Ag2HgSnS2Se2 (space group Fmm2) by r²SCAN → E_form -0.30 eV/atom
Cs4Mg2Cd2SbAs3 (space group Fmm2, #42) by PET-OMat-S (machine-learned potential) → E_form -0.52 eV/atom
Cs2TeCl4I2 (space group I4/mmm, #139) by r²SCAN → E_form -1.38 eV/atom
PdAu4In (space group C2/m, #12) by HSE (remark: doubtful: it includes the strain energy of another functional's geometry) → E_form -0.22 eV/atom
Sr2PtAl (space group R3m) by r2SCAN+SOC (remark: doubtful: it includes the strain energy of another functional's geometry) → E_form -0.70 eV/atom
Cd2Zn3SSe4 (space group C2, #5) by r2SCAN+D4 (remark: doubtful: it includes the strain energy of another functional's geometry) → E_form -0.82 eV/atom
Ga2Se3S2 (space group Cm) by HSE → E_form -0.45 eV/atom
Ru7Ir3 (space group P-6m2, #187) by rev-vdW-DF2 (remark: doubtful: it includes the strain energy of another functional's geometry) → E_form 0.00 eV/atom
NiRh3Al8 (space group Pm-3m, #221) by vdW-DF-cx (remark: doubtful: it includes the strain energy of another functional's geometry) → E_form -0.55 eV/atom
Hf4V4SiGe3 (space group Amm2, #38) by MACE-MPA-0 (machine-learned potential) → E_form -0.63 eV/atom
Ag3TeSeS2F (space group Cm) by r²SCAN → E_form -0.37 eV/atom
ScRu4Sn6 (space group I-42m, #121) by BEEF-vdW (remark: doubtful: it includes the strain energy of another functional's geometry) → E_form -0.19 eV/atom
Y7Ni2Te2 (space group Imm2) by r2SCAN+rVV10 (remark: doubtful: it includes the strain energy of another functional's geometry) → E_form -0.76 eV/atom
zircon-type ScVO4 by r²SCAN → E_form -3.17 eV/atom
MgBe2S3 (space group Cc, #9) by HSE → E_form -1.25 eV/atom
MnPd4Cu3Ni (space group Fmm2, #42) by HSE (remark: doubtful: it includes the strain energy of another functional's geometry) → E_form -0.27 eV/atom
SnGe3 (space group Imm2, #44) by r2SCAN+SOC (remark: doubtful: it includes the strain energy of another functional's geometry) → E_form 0.08 eV/atom
Sc2Zr3Zn2 (space group R3m, #160) by GGA-PBEsol → E_form -0.17 eV/atom
Hf3PdNiCuAl3 (space group P-6, #174) by PET-OMat-S (machine-learned potential) → E_form -0.58 eV/atom
Al4Si (space group I4/m, #87) by TM (remark: doubtful: it includes the strain energy of another functional's geometry) → E_form 0.04 eV/atom
ZrTi3Mo4Ge4 (space group Pm, #6) by GGA-PBEsol → E_form -0.55 eV/atom
InAl4Sb5 (space group I-4m2, #119) by r²SCAN → E_form -0.26 eV/atom
V2Sn3S10 (space group C2/m) by r2SCAN+D3(BJ) → E_form -0.75 eV/atom
Y3PSb2 (space group I4/mmm, #139) by DFT-LDA (remark: doubtful: it includes the strain energy of another functional's geometry) → E_form -1.30 eV/atom